DFT results

Q: What does BEEF-vdW give for tetragonal PdCuGa(100) surface in I4mm, No. 107 (thickness t = 6.2 Å)?
A: The theoretical band-gap energy is 0.00 eV.

Task: estimate the HISS result for the (10-11) surface of Na2ThAs2 in P-3m1 (10.3 Å film).
Answer: theoretical minimum direct energy gap 0.641 eV

Q: What does DFT (r2SCAN) give for a neutral palladium vacancy (next to 6 La and 3 Pd) in monoclinic La3Pd4 in P21/m, No. 11 (28-atom supercell)?
A: The average outward breathing displacement of the defect's nearest neighbours is -0.005 Å and the largest host-atom relaxation distance is 0.544 Å.

Task: estimate the DFT (r2SCAN) result for trigonal Co2AlGe2(0001) surface in P-3m1, No. 164 (thickness t = 4.7 Å).
Answer: DOS within ~0.2 eV of EF 0.460 states/eV per atom

Q: What does hybrid DFT (HSE06) give for the neutral fluorine interstitial in orthorhombic In8PAs6Sb in Pmm2, No. 25 (32-atom supercell)?
A: The theoretical width of the largest electronic gap close to EF is 0.281 eV and the theoretical gap between the highest occupied and lowest unoccupied levels is 0.000 eV.

Q: What does WC give for tetragonal CaNi2Ga2(100) surface in P4/nmm, No. 129 (thickness t = 6.2 Å)?
A: The surface energy γ is 1.41 J m⁻².

Q: What does DFT (r2SCAN) give for rhombohedral CsClF6 in R-3, No. 148 (remark: doubtful)?
A: The electron effective mass is 3.13 m₀.

Q: What does DFT (PBEsol) give for a (110)-cut slab of CoTi2Se4 (~10 Å thick, outermost Se replaced by S)?
A: The net magnetization is 0.13 Bohr magnetons per atom.

Task: estimate the r2SCAN+SOC result for a neutral selenium antisite on the sulfur site (site 3 of 6) in trigonal ordered PtS1.5Se0.5 in P3m1, No. 156 (36-site supercell, all Δμ = 0 relative to the elemental phases) (remark: doubtful: it includes the strain energy of another functional's geometry).
Answer: energy of formation 0.09 eV

Task: estimate the PET-MAD-S 1.6 (machine-learned potential) result for monoclinic CdHg4S2Te3 in Cm, No. 8.
Answer: volume 31.6 Å³/atom

Task: estimate the DFT (PBEsol) result for monoclinic Cd2Zn3Hg3S2Te6 in C2, No. 5.
Answer: energy relative to the composition-weighted average of CdHg3STe3 and CdZn3STe3 in their Pmm2 forms 2.273 meV per atom

Task: estimate the HSE12s+SOC result for monoclinic Ti2Mo3Si4 in P21/c, No. 14.
Answer: theoretical band-gap energy 0.00 eV

Task: estimate the r2SCAN-L result for a neutral Cu vacancy (site 1 of 2) in AuCu6Ga in P-6m2 (24-atom cell).
Answer: DOS within ~0.4 eV of EF 0.294 states/eV per atom

Task: estimate the DFT (PBEsol) result for monoclinic ordered Mn2Ga0.5Al2.5(100) surface in C2/m, No. 12 (thickness t = 5.9 Å).
Answer: surface energy γ 2.07 J m⁻²

Q: What does MS-PBEl give for tetragonal La5Zn2Sn in I4/mcm, No. 140?
A: The DOS within ~0.4 eV of EF is 1.160 states/eV per atom.

Task: estimate the HISS result for orthorhombic Mg3S2Se(010) surface in Immm, No. 71 (thickness t = 10.6 Å).
Answer: electron affinity (EA) 2.30 eV